DFT results

At the r2SCAN+rVV10 level, a (001)-stacked superlattice of MgO and BeO, both in the sodium chloride structure (stress-free P21 phase, 3 cation planes alternating with 1, pseudocubic frame with a ≤ b) (remark: this method missed its lab check; functionals give different space groups) shows a soft-mode frequency ωs in the a direction of 420 cm^-1, a b-axis soft-mode frequency of 409 cm^-1, a soft-mode frequency along the c axis of 256 cm^-1, a fraction of the a-axis ionic permittivity due to the soft mode of 0.44, a ratio of the soft-mode dielectric strength to the ionic permittivity along b of 0.51 and a c-axis soft-mode contribution normalized to the c-axis ionic dielectric constant of 0.28. According to r2SCAN+rVV10, RP-phase Ba2SnO4 (I4/mmm, zero stress, ideal RP cell axes, a ≤ b) (remark: this method missed its lab check) has a soft-mode frequency ωs in the a direction of 125 cm^-1, a b-axis soft-mode frequency of 125 cm^-1, a soft-mode frequency along the c axis of 161 cm^-1, a fraction of the a-axis ionic permittivity due to the soft mode of 0.48, a ratio of the soft-mode dielectric strength to the ionic permittivity along b of 0.48 and a c-axis soft-mode contribution normalized to the c-axis ionic dielectric constant of 0.54.